Computed values

compound, symmetry, case, method, result
SrBi₂O₄, #12, "gap: HSE06, wavelength: 193, period: 100, width: 30, height: 100", "r2SCAN+rVV10 with the gap of HSE06, with independent particles", film's refractive index n at 193 nm 2.19; film's extinction coefficient k at 193 nm 1.18
HgGeTeO₆, #149, -, r²SCAN, lattice thermal conductivity along a at 300 K by the Boltzmann equation in r2SCAN 7.69 W/(m K); lattice thermal conductivity along b at 300 K by the Boltzmann equation in r2SCAN 7.69 W/(m K); lattice thermal conductivity along c at 300 K by the Boltzmann equation in r2SCAN 3.42 W/(m K); free path beyond which half of the heat is carried at 300 K by the Boltzmann equation in r2SCAN 13.4 nm; mean lattice thermal conductivity with one isotope of each element at 300 K by the Boltzmann equation in r2SCAN 6.36 W/(m K); share of the heat-carrying phonons' scattering that is by four-phonon collisions at 300 K by the Boltzmann equation in r2SCAN 8.0 %
inverse trirutile Mn₂TeO₆, #136, "gap: HSE06, wavelength: 365, thickness: 500", "an independent-particle absorption spectrum (r2SCAN, shifted to HSE06's gap)", calculated height of the onset of absorption above the band gap 0.01 eV; birefringence at 365 nm 0.906
La2Ni4ZnGe3, P4mm, -, GGA-PBEsol, density 7.83 g/cm³; energy above competing phases 53 meV/atom; states at Fermi level 0.94 per eV per atom